When GaAlN<sub>2</sub> in #166 is calculated with LDA, the electron effective mass m* is 0.33 mₑ.

When YGaN<sub>2</sub> in #115 is calculated with optB88-vdW, the electron effective mass m* is 0.21 mₑ.

When InAl<sub>3</sub>P<sub>4</sub> in #115 is calculated with r2SCAN+D3(BJ) (remark: doubtful), the electron effective mass m* is 0.33 mₑ.

When GeSi<sub>3</sub> in #156 ((0001)-plane biaxial strain: -1.6%) is calculated with r2SCAN (remark: doubtful), the electron effective mass m* is 0.24 mₑ.

When hexagonal Na3Sb in P63/mmc (+2% biaxial strain in the (0001) plane, other dimensions held) is calculated with PBEsol, the electron effective mass m* is 0.06 mₑ.

When ilmenite-type MgSiO<sub>3</sub> (at a pressure of 6 GPa) is calculated with PBEsol, the electron effective mass m* is 0.40 mₑ.

We ran PBE on MgZnO<sub>2</sub> in #115 and found that its electron effective mass m* is 0.26 mₑ.

When the rubidium sodium rhodium fluoride Rb2NaRhF6 in Fm-3m (on the lattice of K2NaRhF6) is calculated with LDA (VWN), the electron effective mass m* is 1.81 mₑ.

We ran SCAN on BAl<sub>2</sub>P<sub>2</sub>As in #119 and found that its electron effective mass m* is 0.34 mₑ.

We ran PBEsol on Y<sub>2</sub>O<sub>3</sub> in #164 (with the lattice vectors of La<sub>2</sub>O<sub>3</sub>) and found that its electron effective mass m* is 0.37 mₑ.

When ordered In0.25Ga0.25Al0.5N in P-42m is calculated with vdW-DF-cx, the electron effective mass m* is 0.20 mₑ.

When ScAgSe<sub>2</sub> in #164 is calculated with rev-vdW-DF2, the electron effective mass m* is 0.51 mₑ.

When cubic Rb<sub>2</sub>Se is calculated with GLLB-SC, the electron effective mass m* is 0.39 mₑ.

We ran LDA on zinc-blende BeS in F-43m (+0.8% uniaxial strain along [111]) and found that its electron effective mass m* is 0.36 mₑ.

When SrSe in #225 (with the lattice vectors of BaSe) is calculated with PBE, the electron effective mass m* is 0.20 mₑ.

We ran PBEsol on perovskite KMgF3 in Pm-3m (at 6 GPa) and found that its electron effective mass m* is 0.51 mₑ.

In the lab, AgCl (Fm-3m) shows an electron mass of 0.431 m_e (polaron mass, low temperature, cyclotron resonance). When B1 AgCl is calculated with PBE, the electron effective mass m* is 0.27 mₑ.

In experiments on unstrained CdTe (F-43m), the electron mass is 0.11 m_e (density-of-states). When zinc-blende CdTe in F-43m (+1.5% biaxial strain in the (001) plane, other dimensions held) is calculated with PBE+D3(BJ), the electron effective mass m* is 0.06 mₑ.

In the lab, unstrained BaO (phase not stated) shows an electron mass of 0.59 m_e (600 K, Hall mobility). When BaO in #225 (with the lattice vectors of SrO) is calculated with GLLB-SC, the electron effective mass m* is 0.47 mₑ.

When rocksalt CaSe in #225 ((001)-plane biaxial strain: -1%) is calculated with TASK (remark: doubtful), the electron effective mass m* is 0.39 mₑ.

When half-Heusler TaFeSb is calculated with r2SCAN, the electron effective mass m* is 0.35 mₑ.

When Mg<sub>2</sub>ZnO<sub>3</sub> in #139 ((001)-plane biaxial strain: +2.25%) is calculated with MS2, the electron effective mass m* is 0.29 mₑ.

When ceria (CeO2) in Fm-3m (-1% uniaxial strain along [111]) is calculated with PBEsol (remark: doubtful), the electron effective mass m* is 3.16 mₑ.

In experiments on CdF2 (Fm-3m), the electron mass is 0.4 m_e. We ran LDA on fluorite CdF<sub>2</sub> in #225 and found that its electron effective mass m* is 0.37 mₑ.

When ZnGeN<sub>2</sub> in #166 ((0001)-plane biaxial strain: +2.4%, cell clamped out of plane) is calculated with mBJ, the electron effective mass m* is 0.37 mₑ.

When unstrained AlSb (F-43m) is measured, the electron mass is 0.39 m_e (300 K). We ran PBEsol on AlSb in F-43m (+1.5% uniaxial strain along [111]) and found that its electron effective mass m* is 0.34 mₑ.

We ran GLLB-SC on ScAlN<sub>2</sub> in #123 ([110] axis strained uniaxially by -1.5%) and found that its electron effective mass m* is 0.34 mₑ.

When BaCO<sub>3</sub> in #160 ([0001] axis strained uniaxially by +3%) is calculated with PBEsol, the electron effective mass m* is 0.87 mₑ.

Experiment gives SiC (3C, F-43m) at ambient pressure an electron mass of 0.32 m_e (conductivity). When beta-SiC (at a pressure of 20 GPa) is calculated with GFN1-xTB (tight binding), the electron effective mass m* is 0.41 mₑ.

When CaZn2P2 in P-3m1 (-1% uniaxial strain along [0001]) is calculated with LDA (VWN), the electron effective mass m* is 0.32 mₑ.

When rocksalt NaF ([110] axis strained uniaxially by -2%) is calculated with r2SCAN+D4, the electron effective mass m* is 0.57 mₑ.

When B<sub>2</sub>PSb in #115 (at a pressure of 6 GPa) is calculated with rSCAN, the electron effective mass m* is 0.31 mₑ.